DFT results

At the HSE06 level, a Si vacancy with added 2 H near the interface of SiO2 on 4H-SiC(11-20) (2.3 Å deep in the 4H-SiC, measured from interface 1) (remark: one site in one model; this method missed its lab check) shows a C$\bar{1}$3 Fermi contact hyperfine constant A$_{iso}$ of the most spin-polarized atom, charge state -1 of 100.4 MHz.